Calculations on gaseous MoOI2 (name: diiodooxomolybdenum) with ωB97X-D3(BJ) yield a vibrational wavenumber in the harmonic approximation (mode 1 out of 6, lowest first) of 54 cm^-1, a vibrational wavenumber in the harmonic approximation (mode 2 out of 6, lowest first) of 90 cm^-1, a vibrational wavenumber in the harmonic approximation (mode 3 out of 6, lowest first) of 168 cm^-1, a vibrational wavenumber in the harmonic approximation (mode 4 out of 6, lowest first) of 216 cm^-1, a vibrational wavenumber in the harmonic approximation (mode 5 out of 6, lowest first) of 315 cm^-1 and a vibrational wavenumber in the harmonic approximation (mode 6 out of 6, lowest first) of 1111 cm^-1.
With r²SCAN on r²SCAN+rVV10 geometries, we obtain for a C atom (in C9H23Al2O2; bonded to H, O and 2 C; one of 2 alike) of the adsorbed product of the step O-SiMe3* + [AlMe2(OiPr)]2 → O-Al2Me3(OiPr)2* + SiMe4 (earlier: SiMe3(NMe2) binds at O-H and loses NMe2 as HNMe2) on SiO2(101) (α-cristobalite, single SiOH: 4.9 nm⁻²) (surface coverage 0.61 nm⁻²) (remark: the product may have lower forms) a ground-state QTAIM charge of C of 0.49 e, a net Bader charge of the core-ionized carbon atom, core-hole charge included of -0.59 e, an adsorbate Bader electron gain in the core-hole state (overstates charge transfer) of 0.06 and an initial-state ΔBE(C 1s) range across like atoms (max − min) of 0.15 eV.
Calculations on an interstitial Cl atom in trigonal Al3Cu2 (space group #164) with RPBE + defect scattering theory (remark: not checked against measurements; another form has nearly the same energy) yield an orientationally averaged specific residual resistivity (dilute limit) of 13.5 μΩ cm per at.%.
With LAK on r²SCAN geometries, we obtain for an O atom (bonded to 2 In and 2 Zn at 1.95 to 2.24 Å) in amorphous In-Ga-Zn oxide (In:Ga:Zn = 5:1:6) (defect-free, quenched sample 3) (remark: such values missed their lab check; a learned potential made the glass) a nuclear quadrupole coupling constant C_Q of ¹⁷O of -1.07 MHz.
Calculations on the gas-phase oxidative addition Ru(chd)(CO)2 + HI → RuH(chd)I(CO)2 (chd: 1,3-cyclohexadiene) with ωB97M-V//ωB97X-D3(BJ) (remark: this method missed its lab check on transition metals' reaction enthalpies; a species has a lower, rearranged form; the path may end in a higher isomer of the product) yield a H(products) − H(reactants) at 298 K of -148.7 kJ/mol, a Gibbs free energy of reaction at 100 °C and 1 bar of -87.6 kJ/mol, a Gibbs free energy of reaction at 200 °C and 1 bar of -70.9 kJ/mol, a Gibbs free energy of reaction at 300 °C and 1 bar of -54.3 kJ/mol and a Gibbs free energy of reaction at 400 °C and 1 bar of -37.7 kJ/mol.
Calculations on AlH(CH3)I adsorbed on Al/Sc-terminated Al3Sc(111) with rev-vdW-DF2 (remark: some starts fell apart, so it may be short-lived) yield a ΔE_ZPE,ads of 0.01 eV, a q_ads (Bader) of -0.98 e, a work function change upon adsorption at one adsorbate per 1.16 nm² of -0.03 eV and a highest harmonic vibrational frequency of the adsorbate of 3023 cm^-1.
Calculations on the reaction Cl(g) → Cl(surface) on initially bare Cu(110), after adsorbing 5.6 Cl per nm² (0.72 nm² cell) with rev-vdW-DF2//r²SCAN+rVV10 (remark: r2SCAN+rVV10 missed its lab check) yield an average ΔE of reaction over the coverage range from zero to the present coverage of -3.64 eV.
Calculations on the singly charged C3H3N2 anion in the aqueous phase (singlet; ligand, in any protonation state: imidazole) with ωB97M-V/SMD//B3LYP-D4 with no outer waters yield a most negative donor atom charge (IAO) of -0.58 e.
Calculations on an O atom (bonded to 3 In and 1 Zn; 3.11 Å from the defect) at an O vacancy (charge +2; the missing O was bonded to 1 In and 2 Zn; nearest metals In at 2.4 Å, Zn at 2.4 Å, Zn at 2.7 Å, In at 3.6 Å and In at 3.7 Å) in amorphous In-Zn-O with In:Zn = 5:1 with HSE06 on r²SCAN geometries (remark: such values missed their lab check; a learned potential made the glass) yield a nuclear quadrupole coupling constant C_Q of ¹⁷O of -2.06 MHz.
Calculations on the reaction SiIN(CH3)2* → N(CH3)2* + SiI* on Si-terminated tetragonal MoSi2(112) with RPBE//rev-vdW-DF2 (remark: not checked against measurements; the surface itself rearranges) yield a ΔrE for separately adsorbed species of -0.30 eV.
With LAK on r²SCAN geometries, we obtain for an In atom (neighbours O at 2.10, 2.12, 2.14 and 2.23 Å; H at 1.81 Å; nearest metal Ga at 3.16 Å; 1.81 Å from the defect) at interstitial H (charge -1; as H on metal; nearest metals In at 1.8 Å, In at 2.1 Å, Zn at 2.9 Å, In at 3.4 Å and In at 3.5 Å) in amorphous InGaZnO4 of low density (5.53 g/cm³) (remark: such values missed their lab check, which had only other elements; a learned potential made the glass; usually not the lowest form at this charge) a quadrupole coupling constant C_Q of ¹¹⁵In of -106 MHz and an electric field gradient asymmetry parameter of 0.50.
Calculations on an O atom (bonded to H and C, and to Ru of the surface) of intact adsorbed iPrOH on clean RuAl(110) surface (surface coverage 1.00 nm⁻²) with r²SCAN+rVV10 yield a d(O–H) of 0.97 angstrom, a d(O–C) of 1.46 angstrom, an adsorbate–substrate bond distance d(O–Ru) of 2.26 angstrom and a height above the topmost non-hydrogen atom of the adsorbate-free surface of 2.4 angstrom.
Calculations on an F atom (in F4S, which has no bond to the surface; bonded to S; one of 2 alike) of reacted SF6 (split into F4S (with no bond to the surface) and 2 × F (on Si)) on Si(100)-(2×1), with one OH and one H on each dimer, and every OH on the same side of the row (coverage 0.85 per nm²) with PBEsol ΔSCF on r²SCAN+rVV10 geometries (remark: not checked against measurements; other products may be lower; less sure, as electrons probably drifted into a level that the hole pulls down) yield a chemical shift ΔEb of the fluorine 1s binding energy relative to fluorine bonded to sulfur in SF6 vapour of -2.29 eV.
Calculations on an isolated pair of neutral Rb and Hf atoms (lowest electronic state found, head-on collision, by centre-of-mass energy) with scalar-relativistic Hartree-Fock (remark: not checked against measurements) yield a classical turning point at 300 eV of 0.936 angstrom, a classical turning point at 1000 eV of 0.686 angstrom and a classical turning point at 3000 eV of 0.507 angstrom.
With rev-vdW-DF2//r²SCAN+rVV10, we obtain for Si2H6 adsorbed on the clean AlN(10-10) surface (coverage 1.08 per nm², reacted: split into Si2H4 (on N) and 2 × H (on Al), 2 Si-H bonds opened) (remark: not checked against measurements; other products may be lower) a ΔE_ads, reactive, from the gas phase (exothermic < 0) of -4.12 eV.
Calculations on Al on Zn's site next to Li on Zn's site in wurtzite ZnO (space group P63mc) (charge 0) with r2SCAN meta-GGA yield a Bader charge on a single O atom at 3.3 Å from the defect centre of -1.43 e, a 2-atom average of the Zn net atomic charge (Bader) at 4.0 Å from the defect center of 1.27 e, a Bader charge on a single Zn atom at 4.3 Å from the defect centre of 1.28 e and a 2-atom average of the Zn net atomic charge (Bader) at 4.6 Å from the defect center of 1.27 e.
Calculations on a parallel bilayer of MoSe2 sliding from AbA BcB to AbA CaC stacking (under a vertical pressure of 0.5 GPa, sites lettered from the bottom, anions in capitals) with DFT-LDA (remark: the same calculation in r2SCAN+rVV10 missed its lab check) yield a domain wall (DW) width (shear type, Frenkel-Kontorova estimate) of 3.16 nm.
Calculations on an O atom (neighbours Ga at 1.84 Å (which has 4 O), Zn at 1.94 Å (3 O), In at 2.10 Å (6 O); 2.87 Å from the defect) at interstitial H (charge -1; as H on metal; nearest metals Zn at 1.6 Å, Zn at 1.7 Å, In at 2.6 Å, Ga at 2.9 Å and Zn at 3.2 Å) in amorphous In-Ga-Zn oxide (In:Ga:Zn = 2:1:1) with r2SCAN meta-GGA (remark: not checked against measurements; a learned potential made the glass; usually not the lowest form at this charge; includes a lasting rearrangement of the glass; without the cell's charged background, about 0.2 eV higher per unit of positive charge; with the core hole its sign may differ) yield an initial-state O 1s core-level binding energy shift relative to the O average in the defect-free film of -0.41 eV and an O 1s BE shift (initial state only, same atom, defective minus pristine) of -0.55 eV.
Calculations on the gas-phase reaction MoH2Cp2 + Si(O)(OSiH3)2 → MoH(OSiH(OSiH3)2)Cp2 (second reactant: a molecular model of a silanone, which is an Si=O; surface modeled: silica) with ωB97M-V//ωB97X-D3(BJ) yield a transmission coefficient κ (Eckart tunneling, highest TS, 100 °C) of 1, a transmission coefficient κ (Eckart tunneling, highest TS, 200 °C) of 1, a transmission coefficient κ (Eckart tunneling, highest TS, 300 °C) of 1 and a transmission coefficient κ (Eckart tunneling, highest TS, 400 °C) of 1.
With r²SCAN-D4/SMD//B3LYP-D4, we obtain for the splitting of the B–O bond of B(OH)2-OSi(OH)3 (a molecular model of borosilicate glass) on reaction with HCl in water (1 mol dm⁻³ preassociated etchant, 3 further water molecules treated explicitly, direct adduct-free route, not the lowest-lying one located) (remark: this method missed its lab check) a ΔG‡(25 °C, largest rise from reactants or any earlier minimum) of 98.9 kJ/mol.
With r²SCAN+rVV10, we obtain for an adatom of Cl on free-standing monolayer 1T-SnSe2 (remark: one charge is never the lowest in HSE06 (negative U); such values missed their lab check) a (+/0) CTL above the VBM of 0.66 eV, a (+/0) CTL below the CBM of 0.45 eV, a vacuum-aligned ε(+1/0) of -5.68 eV, a (0/−) CTL above the VBM of 0.94 eV, a (0/−) CTL below the CBM of 0.16 eV and a vacuum-aligned ε(0/-1) of -5.39 eV.
With harmonic transition-state theory on RPBE//rev-vdW-DF2, we obtain for the reaction MoOCl4* → MoCl4* + O* on Mo(110) precovered with 10.7 O per nm² (1.12 nm² cell) (remark: the layer rearranges into a higher form than its reference, and a lower one may exist; a pose with a barely broken bond is lower; an adsorbed state may be short-lived; it may split as it lands; the layer has a lower arrangement that the search missed; the barrier may be far too high, as the path may not begin at the reactant's lowest pose; may be too fast, as any rise to the separated fragments isn't counted) a log10 kf(200 °C) in s⁻¹ of 0.8, a log10 kf(300 °C) in s⁻¹ of 2.8 and a log10 kf(400 °C) in s⁻¹ of 4.1.
With HSE06 on r²SCAN geometries, we obtain for a Zn atom (neighbours O at 1.87, 1.91 and 2.07 Å; nearest metal In at 2.93 Å; 2.19 Å from the defect) at an O vacancy (charge +1; the missing O was bonded to 2 In, 1 Ga and 1 Zn; nearest metals In at 2.1 Å, Zn at 2.2 Å, In at 2.4 Å, Ga at 3.0 Å and Zn at 3.1 Å) in amorphous indium gallium zinc oxide with an atomic ratio of In:Ga:Zn = 1:3:2 (remark: a learned potential made the glass; this form is never the stable one in HSE06) an atomic s spin population ρs in the PAW sphere of 0.040 electrons, a np↑ − np↓ within the atomic PAW sphere of 0.038 electrons and a net spin of d character in the atom's projector augmented-wave sphere of 0.007 electrons.
Calculations on the gas-phase reaction TiMe4 + H2O → TiMe3(OH) + CH4 with ωB97M-V//PBE0-D3(BJ) (remark: not checked against measurements; the barrier from the reactants' complex may be much higher) yield a one-step enthalpic barrier at 298 K, measured from the isolated reactants of 12.8 kJ/mol, a single-step Gibbs energy of the transition state relative to separated reactants at 298 K and 1 bar of 59 kJ/mol, a single-step Gibbs energy of the transition state relative to separated reactants at 500 K and 1 bar of 88 kJ/mol and a single-step Gibbs energy of the transition state relative to separated reactants at 700 K and 1 bar of 117 kJ/mol.
Calculations on *CH3NHCH → *CH3NHC + *H over Ir(111) with harmonic transition-state theory on RPBE//rev-vdW-DF2 yield a log10 kf(200 °C) in s⁻¹ of 6.1, a log10 kf(300 °C) in s⁻¹ of 7.4, a log10 kf(400 °C) in s⁻¹ of 8.3 and a log10 of the reverse rate constant in s⁻¹ at 300 °C, per site at unit coverages of 0.7.
Calculations on the Si monovacancy on C54 TiSi2(111) with Si termination (ideal cut, with a the shortest axis and c the longest) with PBEsol + transition-state theory with r²SCAN vibrations (remark: the same calculation in r2SCAN missed its lab check on pure metals' adatoms; another, rearranged cut of this plane is lower; the path runs obliquely to this direction) yield a log10 of the defect diffusivity perpendicular to [-110] in cm²/s at 300 °C of -13.1, a log10 of the surface diffusion coefficient for mass transport times layer thickness, δD_s in cm³/s, at 100 °C across [-110] for the stoichiometric crystal of -35.2, a log10 of the surface diffusion coefficient for mass transport times layer thickness, δD_s in cm³/s, at 300 °C across [-110] for the stoichiometric crystal of -26.4 and a log10 of the surface diffusion coefficient for mass transport times layer thickness, δD_s in cm³/s, at 400 °C across [-110] for the stoichiometric crystal of -24.0.
Calculations on RP Sr2TiO4 (monodomain epitaxial (001) film, misfit strain +1%, I4/mmm symmetry, a ≤ b in the ideal RP setting, at 0 K and constant strain) with DFT-LDA (remark: the same calculation in r2SCAN+rVV10 missed its lab check) yield a through-thickness large-signal dielectric constant κ for a ±1 MV/cm field swing of 17.6, a change in out-of-plane polarization from 0 to 1 MV/cm of 1.47 μC/cm2 and a capacitive energy density at 1 MV/cm (E ⊥ film plane) of 0.72 J/cm³.
In the lab, Ru (hcp, P63/mmc) shows a work function of 5.4 eV (single crystal, (0001) face). With r²SCAN+rVV10//rev-vdW-DF2, we obtain for a (0001)-oriented surface of hexagonal Ru (space group #194) (remark: not checked against measurements) a work function Φ of 5.10 eV.
Calculations on In2O3 in the Ia-3 structure with 1.56% substitution of In by Sn (4.8×10²⁰ cm⁻³) (r2SCAN cell dimensions of the dopant-free crystal, periodic neutral dopants on 6-coordinate sites with O ligands, local point group -3, spin-orbit effects excluded) with TASK on r²SCAN geometries (remark: not checked against measurements; another form is close in energy, and other methods may prefer it) yield an EF − EC (undoped host with the same number of electrons in jellium) of 0.761 eV.
Calculations on Zr(NMe2)4 adsorbed on a free monolayer of MoS2 (molecularly adsorbed at 0.72 per nm²) with r²SCAN+rVV10 yield a shortest adsorbate–surface Zr–S distance of 3.35 angstrom and a largest Zr-N bond length change, adsorbed minus free molecule of 0.028 angstrom.
Calculations on an interstitial Ni atom in c-BN (neutral charge state) with HSE06 (partly with r²SCAN force constants) + T-matrix and Boltzmann transport (remark: the same calculation in r2SCAN missed its lab check) yield a phononic thermal conductivity at 300 K with 1 × 10¹⁷ defects per cubic centimeter of 897 W m⁻¹ K⁻¹, a phonon heat conductivity for 1 × 10¹⁸ defects per cubic centimetre at 300 K of 847 W m⁻¹ K⁻¹, a kL (300 K, defect conc. 1e19 cm⁻³) of 626 W m⁻¹ K⁻¹ and a lattice heat conductivity for 1 × 10²⁰ defects per cubic centimetre at 300 K of 228 W m⁻¹ K⁻¹.
Calculations on gadolinium–titanium co-doped tetragonal ZrO2 (P42/nmc), on 6.25% and 3.12% of cation sites respectively, with 1.56% of O sites vacant as compensation (no applied stress, one SQS realization with cell contents Zr29Gd2TiO63) with r²SCAN+rVV10 yield an O effective coordination number of 3.3 and an average length of bonds to O of 2.153 angstrom.